DFT results

compound & symmetry & system & method & remark & result \\
\hline
MgTiAu₂Si₂ & P6̄m2 & - & DFT-PBEsol & - & magnetization M 0.03 Bohr magnetons per atom \\
ordered In₀.₅Ga₀.₁₂₅Al₀.₃₇₅Sb & P4̄m2 & - & DFT (r2SCAN) & - & lowest zone-centre optic mode frequency (negative when imaginary) 29.51 1/cm; average κL at 300 K 13.92 W m-1 K-1; lattice thermal conductivity κ⊥ (normal to c) at 300 K 15.75 W m-1 K-1; κL,c(300 K) 10.26 W m-1 K-1; average κL at 300 K (isotopically pure) 14.04 W m-1 K-1 \\
SrAg₂PbS₄ & I4̄2m & - & WC & - & N(E) within ~0.2 eV of EF 0.568 states/eV per atom \\
Heusler MnCo₂Si & - & - & DFT (r2SCAN) & without LO-TO splitting & maximum zone-center phonon frequency (no LO-TO splitting) 327 1/cm \\
Au₃Ag & Cmmm & - & DFT-PBEsol & - & electron-phonon mass enhancement parameter λ 0.164; electron mean free path (EMFP) at 300 K 35.77 nm \\
nickel orthovanadate & P1̄ & - & r²SCAN+rVV10 & - & effective mass of electrons 2.65 m₀ \\
Ta2Mo3 & I4/mmm & on the lattice of W2Mo3 & DFT (r2SCAN) & - & out-of-plane (c-axis) ρλ product 8.874 10⁻¹⁶ Ω m² \\
ordered Mg₀.₅Zn₀.₅S₀.₂₅Te₀.₇₅ & Pmm2 & - & MS0 & - & hole effective mass mh* harmonically averaged over directions 0.503 m₀; energy of mixing ΔE_mix (reference states: Mg₄STe₃ and Zn₄STe₃, both in space group Pmm2) 17.11 meV per atom \\
TiSnS₄ & P3̄m1 & +2.25% biaxial strain in the (0001) plane & r²SCAN+D3(BJ) & - & cell parameter a 3.624 Å; c-axis lattice parameter 11.46 Å; crystallographic density Dx 3.755 g/cm3; average nearest-neighbor distance ⟨dNN⟩ 2.515 Å; shortest center-to-vertex distance in the S coordination polyhedron 2.470 Å; longest S–X distance (X = first-shell neighbor) 2.559 Å \\
TaNbAu₃ & Cmcm & - & TASK & - & N(E) within ~0.4 eV of EF 0.587 states/eV per atom \\
YAgSSe & P2₁ & - & r²SCAN+D3(BJ)-ATM & without LO-TO splitting & maximum zone-center phonon frequency (no LO-TO splitting) 291 1/cm \\
Ni₃PdTl₈ & Pm3̄m & - & SCAN & doubtful & N(E) within ~0.4 eV of EF 0.517 states/eV per atom \\